crystal & space group & method & remark & result \\
\hline
langasite & No. 143 & DFT (r2SCAN) & - & mean atoms-in-molecules (AIM) basin volume for La 18.9 Å3; mean atoms-in-molecules (AIM) basin volume for Ga 7.9 Å3; mean atoms-in-molecules (AIM) basin volume for Si 2.9 Å3; mean atoms-in-molecules (AIM) basin volume for O 14.0 Å3 \\
strontium gallium tantalate & No. 12 & DFT (r2SCAN) & - & principal EFG component V_zz at the Sr site -1.45 ×10²¹ V/m²; EFG asymmetry parameter η at the Sr site 0.47; modulus of the strontium nuclear quadrupole coupling e²Qq/h 10.7 MHz; highest nuclear quadrupole resonance frequency of strontium 1.75 MHz; principal EFG component V_zz at the Ga site 0.21 ×10²¹ V/m²; EFG asymmetry parameter η at the Ga site 0.39 \\
potassium silver selenide (K3AgSe4) & No. 71 & r2SCAN+rVV10 & - & mean atoms-in-molecules (AIM) basin volume for K 22.4 Å3; mean atoms-in-molecules (AIM) basin volume for Ag 27.3 Å3; mean atoms-in-molecules (AIM) basin volume for Se 37.3 Å3 \\
Mg4Au2Zn & R-3m & DFT (r2SCAN) & - & absorptive part of the interband relative permittivity at 0.5 eV 76; absorptive part of the interband relative permittivity at 0.75 eV 63; absorptive part of the interband relative permittivity at 1 eV 43; absorptive part of the interband relative permittivity at 1.25 eV 30; absorptive part of the interband relative permittivity at 1.5 eV 24; absorptive part of the interband relative permittivity at 2 eV 21 \\
Rb2U3TaO12 & C2/m & r2SCAN+U & - & average electron effective mass 35.00 m0 \\
intermetallic CaMg2Au6 & No. 71 & DFT (r2SCAN) & - & modulus of the magnesium nuclear quadrupole coupling e²Qq/h 2.80 MHz; highest nuclear quadrupole resonance frequency of magnesium 0.803 MHz \\
calcium silver germanide (Ca2AgGe) & No. 123 & DFT (r2SCAN) & - & volume per atom 24.2 Å³/atom \\
calcium gold fluoride (CaAuF4) & No. 140 & DFT (r2SCAN) & - & second-order elastic constant C11 108 GPa; second-order elastic constant C12 59.4 GPa; second-order elastic constant C13 67.0 GPa; second-order elastic constant C33 150 GPa; second-order elastic constant C44 33.2 GPa; second-order elastic constant C66 31.1 GPa \\
intermetallic Y6RuCu5 & No. 65 & DFT (r2SCAN) & - & absorptive part of the interband relative permittivity at 0.5 eV 73; absorptive part of the interband relative permittivity at 0.75 eV 32; absorptive part of the interband relative permittivity at 1 eV 22; absorptive part of the interband relative permittivity at 1.25 eV 13; absorptive part of the interband relative permittivity at 1.5 eV 9.2; absorptive part of the interband relative permittivity at 2 eV 10 \\
LaPr2SmO4Se3 & Amm2 & hybrid DFT (HSE06) & 4f levels left out & computed band gap 2.29 eV \\
intermetallic ZrWMn & No. 74 & DFT (r2SCAN) & - & abs(m_spin) on Zr (SOC) 0.17 μB; abs(m_spin) on Mn (SOC) 2.47 μB \\
intermetallic La4RuSn2 & No. 12 & DFT (r2SCAN) & - & unscreened free-carrier plasma energy ħω_p 2.36 eV; lowest bare plasma energy over all polarisations 2.06 eV; lowest plasmon energy 11.69 eV; solar energy absorption of an opaque layer 47 %; fraction of daylight transmitted by a 10-nm-thick film 24 %; spectral width of the hyperbolic regime 0.00 eV \\
BiRhF6 & R-3 & r2SCAN shifted to the HSE06 gap & - & direct absorption onset at α = 1 μm⁻¹ 4.10 eV; computed absorption edge offset above E_g 0.41 eV; direct absorption onset at α = 10 μm⁻¹ 4.25 eV; α at 589 nm (direct transitions only) 0.00 per μm; photovoltaic efficiency limit of a 0.5 μm film from direct optical transitions 0.0 % \\
strontium nickel rhodium arsenide (SrNiRhAs2) & No. 129 & DFT (r2SCAN) & - & mean Bader charge on strontium atoms 1.38 e; mean Bader charge on nickel atoms -0.14 e; mean Bader charge on rhodium atoms -0.33 e; mean Bader charge on arsenic atoms -0.46 e \\
Cu2AgSiF8 & No. 2 & r2SCAN+U & - & saturation magnetisation μ_0M_s 0.079 T \\
UIn2Br4Cl2 & No. 12 & r2SCAN+U & - & formation energy per atom -1.37 eV per atom \\